First-principles data

At the vdW-DF3-opt1 level, BeZn3SeTe3 (space group Cm) shows an E_form of -0.4 eV per atom.

At the r2SCAN+D3(BJ)-ATM level, Sc6O (space group P-31m) shows a calculated band gap of 0.0 eV.

At the DFT-r2SCAN level, diplatinum silicide (Pt2Si) (space group Immm) shows a volumetric mass density of 16.06 g/cc, an average nearest-neighbor distance of 2.511 Å, a lattice parameter a of 2.906 Å, a b-axis length of 3.010 Å, a lattice constant c of 9.890 Å and a ⟨dNN⟩ (Pt site, 12-fold coordination) of 2.807 Å. When Pt2Si (α, ZrH2 type, I4/mmm) is measured, the density is 15.196 g/cm³ (at 34 at.% Si, X-ray density).

At the DFT-r2SCAN level, Hf4ZnN2S (space group P-6m2) shows an E_form of -1.4 eV per atom.

According to DFT-r2SCAN, LaNiCuSi2 (space group I-4m2) (on the lattice of ZrNiCuSi2) has a DOS within ~0.2 eV of EF of 0.539 states/eV per atom, an isotropically averaged Drude plasma energy of 4.548 eV, an unscreened plasma energy in the basal plane of 4.151 eV, a bare c-axis plasma frequency ωp,c of 5.254 eV, a ρ × λ (directional average) of 10.99 10⁻¹⁶ Ω m² and a resistivity–mean free path product in the basal plane of 11.32 10⁻¹⁶ Ω m².

According to vdW-DF3-opt2, chalcopyrite copper gallium diselenide (remark: doubtful: it includes the strain energy of another functional's geometry) has an E_form of -0.4 eV per atom. In experiments on it, the formation enthalpy is -316.6 kJ/mol.

At the EAM (force field) level, TaPd2Ni (space group P4/mmm) (-3.6% biaxial strain in the (001) plane) (remark: doubtful: it relaxed to a cell whose proportions differ from the given one's by over 8%; without LO-TO splitting) shows a highest phonon wavenumber at q = 0 (without LO–TO splitting) of 266 1/cm.

At the PET-OMat-S (machine-learned potential) level, Cs4Au2SbAs (space group Amm2) shows a B0 of 14 GPa.

According to PET-OMat-S (machine-learned potential), Ga4AlInN4SbP (space group Cm) has a B0 of 103 GPa.

At the DFT (LDA) level, ZrSn2Se6 (space group R-3) shows a DOS within ~0.2 eV of EF of 0.309 states/eV per atom.

According to vdW-DF3-opt2, titanium trialuminide (TiAl3) (space group P6_3/mmc) has a DOS within ~0.2 eV of EF of 0.612 states/eV per atom.

At the MACE-MPA-0 (machine-learned potential) level, Al4NP2Sb (space group P-4m2) (under biaxial strain of +1.6% in the (110) plane, other dimensions fixed) shows a strain energy of 6.487 meV per atom and a ⟨σ∥⟩ (tension positive) of 3.262 GPa.

According to DFT-r2SCAN, Ba4Mg2AgAuSn4 (space group Imm2) has a V/N of 34 Å3/atom.

According to DFT-r2SCAN, SrRhCoP2 (space group I-4m2) has a V/N of 17 Å3/atom.

According to DFT-r2SCAN, Ni2AuIn2 (space group P3m1) has an E_form of -0.2 eV per atom.

At the DFT-r2SCAN level, Pb4STe3 (space group C2/m) (+0.75% strain applied along the [010] axis) shows a lattice parameter a of 14.94 Å, a b-axis length of 4.556 Å, a lattice constant c of 7.803 Å, a volumetric mass density of 7.892 g/cc, an average nearest-neighbor distance of 3.125 Å and a d_min(Pb–first shell) of 3.047 Å.